| formula | space group | case | method | remark | result | experiment |
|---|---|---|---|---|---|---|
| trigonal Ge7Si | P3m1, #156 | Si-site B, 1 out of 4 | GFN1-xTB (tight binding) | - | calculated gap between filled and empty levels 0.000 eV | - |
| rhombohedral GeSb2SeTe3 | R3m, #160 | neutral vacant Se site, -1.5% biaxial epitaxial strain on (0001) (ordered-phase indexing), 28-atom simulation cell | DFT (LDA) | - | calculated gap between filled and empty levels 0.132 eV | - |
| rhombohedral Al2PAs | R3m, #160 | P-site Se (site 1 of 2), 1 out of 8 | vdW-DF2 | - | calculated gap between filled and empty levels 0.000 eV | - |
| triclinic MoWTe4 | P-1, #2 | neutral vacant Mo site, 24-atom simulation cell | DFT-r2SCAN | - | calculated gap between filled and empty levels 0.094 eV | - |
| CdHg3Se4 | P-42m | under -0.5% of biaxial strain in the (001) plane | r2SCAN+D3(BJ) | - | calculated gap between filled and empty levels 0.000 eV | - |
| CdSe | Cmc21 | As substituting for Se, under -0.8% of biaxial strain in the (11-20) plane, 25% As | DFT-PBEsol | - | calculated gap between filled and empty levels 0.000 eV; calculated widest gap near the Fermi level 0.218 eV | undoped CdSe (phase not stated): band gap 1.74 eV (bulk, direct) |
| rhombohedral SnBiSbTe4 | R3m, #160 | neutral antisite Te on the Sb sublattice, 28-atom simulation cell | DFT (LDA) | - | calculated gap between filled and empty levels 0.000 eV | - |
| K2PdBr4 | P4/mmm | Cl substituting for Br, 1 in 16 | HSEsol | - | calculated gap between filled and empty levels 2.593 eV | - |
| trigonal Ge2SbAsTe5 | P3m1, #156 | neutral vacant Te site (next to 3 As), 36-atom simulation cell | DFT (LDA) | - | calculated gap between filled and empty levels 0.000 eV | - |
| monoclinic Hf2Sn6PS15 | Cm, #8 | far configuration | AM05 | - | calculated gap between filled and empty levels 0.104 eV | - |
| orthorhombic InAlGaN3 | Pmm2, #25 | neutral vacant In site (site 2 of 2), 24-atom simulation cell | SCAN | - | calculated gap between filled and empty levels 0.442 eV | - |
| Mo2S3Se | P-3m1 | neutral Se vacancy, 36-atom cell | DFT-PBE | - | calculated gap between filled and empty levels 0.171 eV | - |
| cubic Al4P3N | P-43m, #215 | P-site Ge, 1 out of 12 | DFT (LDA) | doubtful: the moment doesn't fit the electron count, so bands are partly filled on this k-mesh | calculated gap between filled and empty levels 0.000 eV | - |
| zinc-blende SiGe | F-43m | neutral Si vacancy, 32-atom cell | PW91 | - | calculated gap between filled and empty levels 0.000 eV | - |
| GaAl3As4 | Amm2 | neutral Al-on-As antisite (next to 4 Al), 32-atom cell | DFT-PBEsol | doubtful: the moment doesn't fit the electron count, so bands are partly filled on this k-mesh | calculated gap between filled and empty levels 0.000 eV | - |
| trigonal Ga3As2Sb | P3m1, #156 | - | HSE03 | doubtful: the step to a band edge, which was taken from another method's bands, may not hold here | calculated gap between filled and empty levels 0.000 eV | - |
| Sn6S3SeTe2 | P-1 | neutral S interstitial, 24-atom cell | DFT-PBEsol | - | calculated gap between filled and empty levels 0.000 eV | - |
| trigonal HfSe2 | P-3m1, #164 | Se-site Sb, doped at 1 in 18, biaxially strained by -3% in the (0001) plane | rev-vdW-DF2 | - | calculated gap between filled and empty levels 0.000 eV | - |
| trigonal Mo2Se3Te | P3m1, #156 | neutral vacant Se site (site 3 of 3), 24-atom simulation cell | DFT (LDA) | - | calculated gap between filled and empty levels 0.097 eV | - |
| monoclinic Ge3Si5 | Cm, #8 | Si-site Ga (site 3 of 5), 1 out of 20 | DFT (LDA) | - | calculated gap between filled and empty levels 0.000 eV | - |
| Ga2Al2As3Sb | R3m | neutral As vacancy (site 3 of 3), 32-atom cell | DFT-PBEsol | - | calculated gap between filled and empty levels 0.000 eV | - |
| YSc2N3 | I4/mmm | C substituting for N (next to 5 Sc and 1 Y), 1 in 15 | DFT-r2SCAN | - | calculated gap between filled and empty levels 0.000 eV | - |
| rhombohedral Ge2SiN4 | R3m, #160 | N-site C (site 4 of 4), 6.25% C-doped | DFT-PBEsol | - | calculated gap between filled and empty levels 0.000 eV | - |
| trigonal MoSTe | P-3m1, #164 | S-site P, 1 in every 8, with -0.8% equibiaxial strain parallel to (0001) in the ordered crystal's frame | PBE+D3(BJ) | - | calculated gap between filled and empty levels 0.000 eV | - |
| Li2O | Fm-3m | neutral O vacancy, 48-atom cell | PBE0 | - | calculated gap between filled and empty levels 3.951 eV | - |
| stannite Cu2CdSnS4 | I-42m, #121 | neutral antisite Cd on the S sublattice, 32-atom simulation cell | DFT-HSE06 | - | calculated gap between filled and empty levels 0.203 eV | - |
| trigonal In4Ga2P3As3 | P3m1, #156 | P-site Se (site 2 of 3), 1 out of 9 | DFT (LDA) | - | calculated gap between filled and empty levels 0.000 eV | - |
| cubic BaSnO3 | Pm-3m, #221 | Ba-site Au, 12.5% Au-doped | DFT-PBEsol | - | calculated gap between filled and empty levels 0.193 eV | - |
| hexagonal SnC | P6_3mc, #186 | Sn-site vanadium (site 2 of 2), doped with 6.25% vanadium and biaxially strained by +0.8% in the (0001) plane | PBEsol0 | - | calculated gap between filled and empty levels 0.000 eV; net spin moment of the cell 1 μB; largest spin moment on one atom 0.887 μB | - |
| trigonal W2S3Te | P3m1, #156 | neutral W self-interstitial, 24-atom simulation cell | PBE+D3(BJ) | - | calculated gap between filled and empty levels 0.000 eV | - |
| monoclinic B4AlNSb4 | Cm, #8 | - | DFT-HSE06 | - | calculated gap between filled and empty levels 0.188 eV | - |
| CuAlSi2N4 | I-4 | Pb substituting for Al, 1 in 4 | PBE0 | - | calculated gap between filled and empty levels 0.000 eV | - |